Simulation summary

SeTe2 (R3m), two-dimensional structure, number of layers: 1 by vdW-DF-C09 → average electron effective mass 0.11 mₑ
Mg-Nb-Ru-Al compound MgNbRuAl (F-43m) by GGA-PBEsol → average electron effective mass 0.28 mₑ
sodium tantalum nitride NaTaN2 (I-42d) by HISS → average electron effective mass 0.73 mₑ
lead mercury selenide PbHg4Se5 (Imm2) by HISS → average electron effective mass 0.57 mₑ
Se2Te (C2) by rVV10 (remark: doubtful: it relaxed to a cell whose proportions differ from the given one's by over 8%) → average electron effective mass 0.08 mₑ
barium strontium zirconium oxide Ba5SrZrO8 (Immm) by r²SCAN → average electron effective mass 0.67 mₑ
potassium lithium hafnium selenide K2Li2HfSe4 (C2/m) by r²SCAN (remark: doubtful) → average electron effective mass 0.48 mₑ
Rb4SeTe (R-3m) by GGA-PBEsol → average electron effective mass 0.30 mₑ
InAl3P2SbAs (Cm) by rSCAN → average electron effective mass 0.17 mₑ
rubidium yttrium thallium sulfide RbY2TlS4 (P-6m2) by GAM (remark: doubtful) → average electron effective mass 0.93 mₑ
cesium cadmium nickel fluoride Cs2CdNiF6 (Fm-3m) by mBJ (remark: not the ground state) → average electron effective mass 1.63 mₑ
K2HF (R-3m) by r²SCAN+D4 → average electron effective mass 0.57 mₑ
IO2PbSb (Cmcm) by HISS → average electron effective mass 0.33 mₑ
radium calcium antimonide RaCa2Sb2 (P-3m1) by HISS+SOC → average electron effective mass 0.49 mₑ
K2BeGeCl6 (R3) by optB86b-vdW → average electron effective mass 0.88 mₑ
As2ClFMg2O8Pb2 (C2) by mBJ → average electron effective mass 1.68 mₑ